Task: estimate the vdW-DF result for HfCo2Al (I4/mmm).
Answer: magnetic moment per atom 0.24 μ_B/atom
As measured, HfCo2Al (Heusler) has a saturation moment per atom of 0.205 μB.

Task: estimate the LDA (VWN) result for LaMnAs (P4/nmm).
Answer: magnetic moment per atom 0.39 μ_B/atom

Task: estimate the DFT-HSE06 result for ScCo₂Ag (P4/mmm).
Answer: magnetic moment per atom 0.51 μ_B/atom

Task: estimate the LDA (VWN) result for Co₇In (Fm3̄m) (on the lattice of Rh7In).
Answer: magnetic moment per atom 1.44 μ_B/atom

Task: estimate the DFT-PBEsol result for YCr₂SiP (I4mm) (remark: not the ground state).
Answer: magnetic moment per atom 0.37 μ_B/atom

Task: estimate the DFT-HSE06 result for FeO (P42/mmc) (remark: not the ground state; doubtful: it relaxed to a cell whose proportions differ from the given one's by over 8%).
Answer: magnetic moment per atom 2.00 μ_B/atom

Task: estimate the DFT-r2SCAN result for tetragonal SrRuO₃ (I4/mcm) (+1% biaxial strain in the (110) plane).
Answer: magnetic moment per atom 0.40 μ_B/atom
Measurements on unstrained SrRuO3 (GdFeO3-type orthorhombic perovskite, Pnma) find a saturation moment per atom of 0.32 μB (approximate).

Q: What does DFT-r2SCAN give for NiIr₂ (P3̄m1)?
A: The magnetic moment per atom is 0.20 μ_B/atom.

Task: estimate the HISS result for Mo6CoCu (Pm-3).
Answer: magnetic moment per atom 0.36 μ_B/atom

Q: What does MS1 give for MnFeSn₂ (Fm3̄m)?
A: The magnetic moment per atom is 1.64 μ_B/atom.

Task: estimate the AM05+SOC result for VHfS₄ (P6̄m2) (on the lattice of WHfS4).
Answer: magnetic moment per atom 0.13 μ_B/atom

Q: What does optB86b-vdW give for LaIrCo₂ (C2/m)?
A: The magnetic moment per atom is 0.47 μ_B/atom.

Task: estimate the N12 result for PtNi₄ (I4/m) (-4.5% uniaxial strain along [110]).
Answer: magnetic moment per atom 0.53 μ_B/atom

Q: What does r2SCAN+rVV10 give for CoCu₅ (C2/m)?
A: The magnetic moment per atom is 0.31 μ_B/atom.

Task: estimate the DFT-r2SCAN result for MnAuF₆ (R3̄).
Answer: magnetic moment per atom 0.25 μ_B/atom

Task: estimate the DFT-r2SCAN result for Zr₂FeZn (P4/mmm).
Answer: magnetic moment per atom 0.11 μ_B/atom

Q: What does DFT-PBEsol give for rhombohedral BiFeO3 (R3c) (-0.5% uniaxial strain along [0001])?
A: The magnetic moment per atom is 0.00 μ_B/atom.
Experimentally, BiFeO3 (perovskite) has a saturation moment per atom of 0.01 μB (in a saturating field, 5 K, weak ferromagnetism of canted antiferromagnet, epitaxial film, SQUID magnetometry).

Task: estimate the DFT-PBEsol result for Sc₂MnRu₂Sn (C2/m).
Answer: magnetic moment per atom 0.46 μ_B/atom

Task: estimate the PBEsol+SOC result for VMnIrNi (Pmmm) (-1% uniaxial strain along [100]) (remark: doubtful).
Answer: magnetic moment per atom 0.44 μ_B/atom

Task: estimate the DFT-HSE06 result for Sc₂MnAgC (P4/mmm) (+1% uniaxial strain along [001]).
Answer: magnetic moment per atom 0.00 μ_B/atom

Q: What does rVV10 give for B2 MnPd (Pm-3m) (+5.4% shear strain between [110] and [001]) (remark: not the ground state)?
A: The magnetic moment per atom is 2.19 μ_B/atom.

Q: What does DFT-r2SCAN give for MnNiIrPt (Pmmm)?
A: The magnetic moment per atom is 1.13 μ_B/atom.

Q: What does DFT-r2SCAN give for ZrScFePd (I4/mmm)?
A: The magnetic moment per atom is 0.19 μ_B/atom.

Q: What does DFT-HSE06 give for Mn₂RhGe (P4/mmm)?
A: The magnetic moment per atom is 2.06 μ_B/atom.